Crystal; Symmetry; Case; Method; Remark; Result
m-hafnium oxide; -; -1.5% biaxial strain in the (100) plane; PBE; -; "E(ε) − E(0) 7.146 meV/atom; mean biaxial stress (tension positive) -6.322 GPa"
VMo2TaC4; R3m; -3% biaxial strain in the (10-10) plane; PET-OMAD-S (machine-learned potential); -; "E(ε) − E(0) 30.74 meV/atom; mean biaxial stress (tension positive) -16.78 GPa"
Al2GaN3; Immm; +1% biaxial strain in the (001) plane; SevenNet-l3i5+D3(BJ) (machine-learned potential); -; "E(ε) − E(0) 3.053 meV/atom; mean biaxial stress (tension positive) 5.581 GPa"
ordered HgS0.5Se0.5; P3m1; +1.5% uniaxial strain along [0001]; LDA; -; "E(ε) − E(0) 1.188 meV/atom; uniaxial stress σ (positive in tension) 1.013 GPa"
HfSnS4; P3m1; +0.75% shear strain between [1-100] and [11-20]; PET-OMAD-S+D3(BJ) (machine-learned potential); -; "E(ε) − E(0) 0.192 meV/atom; τ 0.394 GPa"
Sr2ZnMoO6; Fm-3m; +2.25% biaxial strain in the (110) plane; PBEsol; -; "E(ε) − E(0) 9.183 meV/atom; mean biaxial stress (tension positive) 5.334 GPa"
rhodplumsite (Pb2Rh3S2); -; +2% biaxial strain in the (0001) plane, other dimensions held; MACE-MPA-0 (machine-learned potential); -; "E(ε) − E(0) 8.604 meV/atom; mean biaxial stress (tension positive) 3.317 GPa"
ordered Ba0.5Sr0.5TiO3; P4mm; -1.5% biaxial strain in the (001) plane; rigid-ion Morse (force field); doubtful; "E(ε) − E(0) 4.169 meV/atom; mean biaxial stress (tension positive) -3.705 GPa"
ordered In0.75Ga0.25As; Pmm2; +2% biaxial strain in the (001) plane; PBEsol; -; "E(ε) − E(0) 4.538 meV/atom; mean biaxial stress (tension positive) 1.442 GPa"
NbWO4; Cmmm; +1.6% biaxial strain in the (001) plane; AM05; -; "E(ε) − E(0) 10.05 meV/atom; mean biaxial stress (tension positive) 8.705 GPa"
ordered W0.5Mo0.5STe; P-6m2; -4.5% uniaxial strain along [1-100], other dimensions held; LDA; -; "E(ε) − E(0) 28.12 meV/atom; uniaxial stress σ (positive in tension) -9.505 GPa"
Mg4Zn3O7; R-3m; +2.4% biaxial strain in the (0001) plane; rigid-ion Morse (force field); -; "E(ε) − E(0) 11.52 meV/atom; mean biaxial stress (tension positive) 7.920 GPa"